Computed values

| Crystal | Space group | System | Functional | Remark | E$_{form}$ [eV] |
|---|---|---|---|---|---|
| Sb$_{4}$SSe$_{3}$Te$_{2}$ | Cm | neutral Sb vacancy (V$_{Sb}$) (site 3 of 4), 30-atom cell, from the pure elements | r²SCAN+D4 | doubtful: it includes the strain energy of another functional's geometry | 1.65 |
| BaP$_{2}$O$_{4}$H$_{4}$ | P2/c | neutral O vacancy (V$_{O}$), 44-atom cell, from the pure elements | MACE-MPA-0+D3(BJ) (machine-learned potential) | - | 4.60 |
| CoGeO$_{3}$ | C2/c | neutral O vacancy (V$_{O}$) (site 2 of 3), 40-atom cell, from the pure elements | r²SCAN | - | 3.60 |
| GaAlAsSb | P1 | neutral Sb antisite on the As site (Sb$_{As}$) (site 2 of 3), 36-atom cell, from the pure elements | r²SCAN+SOC | doubtful: it includes the strain energy of another functional's geometry | 0.55 |
| FePd$_{3}$Au | C2/c | neutral Fe vacancy (V$_{Fe}$), 30-atom cell, from the pure elements | r²SCAN+rVV10 | doubtful: it includes the strain energy of another functional's geometry | 1.62 |
| GeSb4S7 | P-3m1 | neutral S vacancy (site 1 of 4), 36-atom cell, from the pure elements | r²SCAN+rVV10 | doubtful: it includes the strain energy of another functional's geometry | 1.15 |
| Sc4WRu5 | P4/mmm | neutral Sc-on-W antisite, 40-atom cell, from the pure elements | r²SCAN-L | doubtful: it includes the strain energy of another functional's geometry | -1.75 |
| WMoS2Se2 | P-6m2 | neutral Mo-on-W antisite (next to 6 S), 36-atom cell, from the pure elements | optB88-vdW | doubtful: it includes the strain energy of another functional's geometry | -0.25 |
| K$_{2}$LaO$_{6}$I | Fm-3m | neutral I vacancy (V$_{I}$), 40-atom cell, from the pure elements | N12 | - | 12.25 |
| MnFe$_{4}$Co$_{3}$ | R-3m | neutral Fe antisite on the Mn site (Fe$_{Mn}$), 32-atom cell, from the pure elements | PBEsol | - | -0.23 |
| paraelectric SbSI | - | neutral I vacancy (V$_{I}$), 24-atom cell, from the pure elements | PET-MAD-S 1.6+D3(BJ) (machine-learned potential) | - | 1.94 |
| InGa$_{7}$As$_{2}$Sb$_{6}$ | P1 | neutral Ga vacancy (V$_{Ga}$) (site 6 of 7), 32-atom cell, from the pure elements | HSE06 | doubtful: it includes the strain energy of another functional's geometry | 3.27 |
| Pb$_{3}$CdSSe$_{3}$ | P1 | neutral Cd antisite on the Pb site (Cd$_{Pb}$) (site 1 of 3), 32-atom cell, from the pure elements | r²SCAN | - | 0.12 |
| SrPd$_{4}$Si | Pmma | neutral Sr vacancy (V$_{Sr}$), 24-atom cell, from the pure elements | r²SCAN | - | 3.78 |
| Al4GeSiO10 | Amm2 | neutral Al vacancy (site 1 of 2), 48-atom cell, from the pure elements | r²SCAN | - | 13.01 |
| BiGaSe3 | P-1 | neutral F interstitial, 30-atom cell, from the pure elements | SevenNet-0+D3(BJ) (machine-learned potential) | - | -2.36 |
| RuAgSn$_{4}$ | Fmmm | neutral Ag antisite on the Sn site (Ag$_{Sn}$) (site 1 of 2), 24-atom cell, from the pure elements | PBEsol | - | 0.90 |
| Sr$_{2}$Au$_{2}$Al | C2/m | neutral Al vacancy (V$_{Al}$), 30-atom cell, from the pure elements | r²SCAN | - | 0.90 |
| Co$_{2}$Ga$_{2}$Sn | P-3m1 | neutral Ga vacancy (V$_{Ga}$), 30-atom cell, from the pure elements | MACE-MPA-0 (machine-learned potential) | - | 2.01 |
| Ga$_{7}$AlP$_{4}$As$_{4}$ | R3m | neutral Ga antisite on the P site (Ga$_{P}$) (site 4 of 4), 48-atom cell, from the pure elements | PBEsol | - | 2.30 |
| Al$_{3}$B$_{2}$As$_{5}$ | R3m | neutral B vacancy (V$_{B}$) (site 2 of 2), 70-atom cell, from the pure elements | PBEsol | doubtful: the cells may differ in a second way, such as a distortion that only some of them made, so their differences needn't come from the stated change | 0.56 |
| Ba$_{2}$Ag | P31m | neutral Ba vacancy (V$_{Ba}$) (4-fold site), 27-atom cell, Ba-rich | LDA | doubtful: it includes the strain energy of another functional's geometry | 1.57 |
| La$_{3}$LuO$_{6}$ | Pm | neutral O vacancy (V$_{O}$) (site 2 of 6), 30-atom cell, from the pure elements | r²SCAN | - | 6.99 |
| La$_{2}$Pt$_{4}$AuSn$_{3}$ | P-4m2 | neutral H interstitial (H$_{i}$), 30-atom cell, from the pure elements | WC | doubtful: it includes the strain energy of another functional's geometry | -0.24 |
| WSSe | Pm | neutral W vacancy (V$_{W}$) (next to 2 S and 4 Se), 24-atom cell, from the pure elements | PET-OMAD-S+D3(BJ) (machine-learned potential) | - | 4.96 |
| Pt$_{5}$S$_{5}$Se$_{3}$Te$_{2}$ | P3m1 | neutral Se antisite on the Te site (Se$_{Te}$) (site 2 of 2), 45-atom cell, from the pure elements | r²SCAN+D3(BJ) | - | -0.28 |
| LiRuF$_{6}$ | P312 | neutral Xe interstitial (Xe$_{i}$), 24-atom cell, from the pure elements | PET-OMat-S (machine-learned potential) | - | 4.43 |
| Ca$_{3}$Zn | Cmcm | neutral Ca vacancy (V$_{Ca}$) (6-fold site), 24-atom cell, Ca-rich | HSE06 | doubtful: it includes the strain energy of another functional's geometry | 1.29 |
| MnWO₄ | No. 63 | neutral manganese self-interstitial, pure-element reservoirs, 36-atom supercell | PBEsol | not the ground state; doubtful: two programs disagree under PBEsol | 2.25 |
| AlAsSe3 | C2/m | neutral Al-on-As antisite, 30-atom cell, from the pure elements | r²SCAN+D3(BJ) | - | -1.64 |
| PtPdCu$_{6}$ | P4/mmm | neutral Cu antisite on the Pd site (Cu$_{Pd}$), 32-atom cell, from the pure elements | PBEsol | - | 0.35 |
| Ti3C2O | C2/m | neutral Ti vacancy (site 2 of 2), 36-atom cell, from the pure elements | PBEsol | - | 5.20 |